Calculated properties

With r2SCAN+rVV10, we obtain for an antiparallel-stacked HfSe2 bilayer (interlayer sliding, AbC AcB → AbC BaC) (compressive normal stress of 4 GPa across the layers, letters run bottom to top, capital letters denote anions) (remark: not checked against measurements) an in-plane lattice parameter a constrained to the monolayer value of 3.748 Å, a change in the electrostatic potential step (top vacuum minus bottom vacuum) of -166.9 mV, a reversible 2D polarisation P⊥ (half the absolute change in perpendicular dipole moment per unit area) of 0.739 pC/m, a sliding energy barrier of 36.99 meV per unit cell, an areal sliding energy barrier of 3.040 meV/Å^2 and a maximum lateral force per unit area during interlayer sliding of 701 MPa.